DFT results

Crystal	Space group	Theory	ΔHf [eV per atom]
triclinic BaIn2Se6Zr	P-1	r2SCAN	-1.3
triclinic Cu3N3Nb2S	P1	r2SCAN+rVV10	-0.7
trigonal Ca2F6Ti	P-3m1	r2SCAN+U	-4.0
rhombohedral GaMgN3Zn2	R3m	r2SCAN	-0.4
Zr2WSe7	P21/m	r2SCAN+rVV10	-1.1
monoclinic CrFeN4ScY	P2_1/m	r2SCAN	-1.3
monoclinic NiSi2V	P2_1	r2SCAN	-0.4
monoclinic CTa3Ti	P2_1/m	r2SCAN	-0.4
cubic Ta3V	Pm-3n	r2SCAN	0.0
In4B	P2/m	r2SCAN	0.1
monoclinic BClK4N2	C2/m	r2SCAN	-1.0
hexagonal B2Ru5	P6_3/mmc	r2SCAN	-0.1